First-principles data

With r2SCAN+rVV10, we obtain for the S adatom on freestanding monolayer 2H-MoS2 under 4% biaxial tensile strain a charge state with the lowest formation energy at midgap E_F of 0.00 e.

Calculations on the reaction [C2H3O2]* + Zr(NMe2)4 → NMe2* + [C2H3O2]Zr(NMe2)3 (Zr(NMe2)4 = tetrakis(dimethylamido)zirconium) at a full inhibitor layer of acetic acid (bound by AcOH + OH* → C2H3O2* + H2O; 3.4 per nm²) on amorphous SiO2 with 4.1×10¹⁴ OH/cm² (1.45 nm² cell, gas at 10 Pa) with transition-state theory on HSE06-D3(BJ)//r2SCAN+rVV10 (remark: not checked against measurements; from a constrained structure, not a true saddle; one patch of a glass that a learned potential made; the slab has a lower form; with estimated vibrations) yield a log10 of the net rate per site in s⁻¹ at 150 °C, ignoring competing reactions of 0.4, a log10 of the net rate per site in s⁻¹ at 250 °C, ignoring competing reactions of -0.7 and a log10 of the net rate per site in s⁻¹ at 350 °C, ignoring competing reactions of -1.4.

With r2SCAN ΔSCF on r2SCAN+rVV10 geometries, we obtain for a surface Hf atom (bonded to 6 O, and to N of the adsorbate; 1.2 Å below the adsorbate-free surface's top heavy atom) beside reacted SiMe2(NMe2)2 (split into C4H12NSi (on Hf and O) and C2H6N (on Hf)) on bare monoclinic HfO2(-111) (coverage 0.76 per nm²) (remark: its lab check passed, but had no case like this; its calibration, in a metal, may not carry over; other products may be lower; less sure for a transition metal in a compound) a binding energy E_b of the hafnium 4f7/2 level with respect to the vacuum level of the surface without adsorbates (calibrated to one measured line) of 21.03 eV.

With r2SCAN-D4//PBE0-D3(BJ), we obtain for the gas-phase reaction AlH3(OMe2) → AlH3 + Me2O (remark: this method missed its lab check) a DH_298 (bond dissociation enthalpy) of 100.1 kJ/mol.

Calculations on TaO2 (I4_1/a) with optB88-vdW//rev-vdW-DF2 (remark: not checked against measurements) yield a formation energy of -2.86 eV atom⁻¹.

With r2SCAN+rVV10, we obtain for the etch step (*Ge)GeF3 + HF(g) → *GeH + GeF4(g) (HF breaking the last Ge-Ge back bond; once the site has reacted with 2 F2) on Ge(100)-(2×1), with one F on each dimer atom (1.28 nm² cell) (remark: this method missed its lab check on barriers; a higher saddle may lie on the way) an activation energy E_a with respect to the adsorbed reactant state of 1.95 eV and an E(TS) − E(separated reactants) of 1.30 eV.

With DFT-r2SCAN, we obtain for Ru (P6_3/mmc) (in shear on (10-10) along [-12-10], other stresses relaxed) (remark: past the first instability in r2SCAN) an E_strain at shear strain γ = 14% of 151.0 meV per atom, an E_strain at shear strain γ = 17.5% of 219.6 meV per atom, an E_strain at shear strain γ = 19.2% of 253.9 meV per atom and an E_strain at shear strain γ = 21% of 286.5 meV per atom.

With DFT-r2SCAN, we obtain for interstitial tantalum in beta-MoSi2 (remark: the guest may have taken a host atom's site; may be far off, from a poor partition) a Q_Bader(Ta), q = +1 of 0.87 e and a Q_Bader(Ta), q = -1 of 0.92 e.

Calculations on the surface dissociation step AlH2Cl* + * → AlH2* + Cl* on Al/Ir-terminated IrAl(110) with harmonic transition-state theory on rev-vdW-DF2 (remark: this method missed its lab check on barriers; a bond is so stretched that an adsorbate may be little more than its pieces) yield a 200 °C forward rate constant, log10(k/s⁻¹) of 3.3, a 300 °C forward rate constant, log10(k/s⁻¹) of 4.9, a 400 °C forward rate constant, log10(k/s⁻¹) of 6.0 and a log10 of the site-normalized backward rate constant in s⁻¹ at unit coverages, 300 °C of 11.9.

With PBEsol + dilute-defect thermodynamics, we obtain for a lithium interstitial in Al3Li (Pm-3m) (in an open site, not as a dumbbell, lowest such form found) (remark: not checked against measurements) an effective formation energy at 300 °C in the stoichiometric crystal of 2.21 eV, an effective formation energy at 300 °C with 0.2 at.% excess Al of 2.25 eV and an effective formation energy at 300 °C with 0.2 at.% excess Li of 2.16 eV.

With r2SCAN+rVV10, we obtain for fluorinated monoclinic-phase ZrO2(001), 7.5 bridging F per nm², after adsorbing 7.5 HF per nm² (1.07 nm² cell) (remark: a rebuilt layer, which a real surface needn't reach; from a provisional projection) an average F–Zr ICOHP of added F bonded to 1 Zr of -5.35 eV and a mean fluorine–zirconium bond order (ICOBI) for added fluorine bound to 1 Zr of 0.63.

With DFT-PBEsol, we obtain for an ordered alloy with Al on 1 of 4 Ga sites in GaN (P63mc) (wurtzite structure, neutral Ga3AlN4 cell of symmetry P3m1, Al fills whole (0001) planes) an average lattice parameter a referred to the host unit cell of 3.167 Å and an average lattice constant ⟨c⟩ in terms of the host cell of 5.146 Å.